compound; space group; case; functional; remark; result; lab value
orthorhombic S2Si; -; -; PBEsol+D3(BJ); -; theoretical electronic band gap 2.65 eV; -
SrCaPt3Zn; R3m; -0.75% uniaxial strain along [1-100]; MACE-MPA-0 (machine-learned potential); without LO-TO splitting; top zone-centre optical mode 202 cm^-1; -
B2PSb; R3m; +1.5% biaxial strain in the (0001) plane; LDA; -; theoretical minimum direct energy gap 1.314 eV; -
CaF6KY; P-6, #174; -; PBEsol; without LO-TO splitting; top zone-centre optical mode 418 cm^-1; -
BaSr7Si16; Pm; -; rev-vdW-DF2; -; theoretical electronic band gap 0.70 eV; -
Ni3PdSi8; Pm-3m, #221; -; r2SCAN; -; "density 5.088 g/cm^3; ⟨dNN⟩ 2.361 Å; lattice parameter a 5.491 Å; average distance between Ni and its 8 nearest neighbours 2.352 Å; average distance between Pd and its 8 nearest neighbours 2.457 Å"; -
4H-Ag; P63/mmc, #194; ε_biax = -1% in the (0001) plane; r2SCAN; -; theoretical electronic band gap 0.00 eV; unstrained Ag (phase not stated): band gap = 0 eV (a metal, no gap)
AlNaSe2; C2/c, #15; ε_biax = +1.6% in the (001) plane; r2SCAN; -; "strain energy Es 1.034 meV per atom; mean in-plane stress σ∥ (positive = tensile) 0.393 GPa"; -
Ce3LiNa2S6; C2/m, #12; -; PET-OMat-S (machine-learned potential); -; bulk modulus K 36 GPa; -
Al3BP4; Amm2, #38; -; HSE06; -; formation energy from the elements -0.47 eV/atom; -
Ge3SeSnTe3; Pm, #6; under biaxial strain of -1.5% in the (001) plane, other dimensions fixed; r²SCAN+rVV10+SOC; doubtful: the gap is so narrow that the bands may be crossed or inverted; theoretical minimum direct energy gap 0.394 eV; -
MgSbSr; I4/mmm, #139; at a pressure of 8 GPa; HSE06; -; cell volume per atom 25.6 Å^3/atom; -
alpha-Bi2O3; -; ε_biax = -0.8% in the (001) plane; CHGNet 0.3.0+D3(BJ) (machine-learned potential); doubtful: it relaxed to a cell whose proportions differ from the given one's by over 8%; "strain energy Es 0.628 meV per atom; mean in-plane stress σ∥ (positive = tensile) -0.758 GPa"; -
LiNb3O8; C2/c; -; r2SCAN; without LO-TO splitting; top zone-centre optical mode 891 cm^-1; -
MnPd5; Cmmm, #65; -; PBEsol; -; "D(E) averaged from about 0.2 eV below to about 0.2 eV above EF 1.159 states/eV per atom; spin polarisation in the vicinity of the Fermi level 15.07 %; modulus of rigidity (Hill average) 66.41 GPa; Hill Young's modulus EH 178.2 GPa; highest spin moment of any atom 3.908 Bohr magnetons; Hill-averaged Poisson ratio 0.342"; -
Bi2MgSr2; Cmc21, #36; -; HSE06; -; theoretical minimum direct energy gap 0.991 eV; -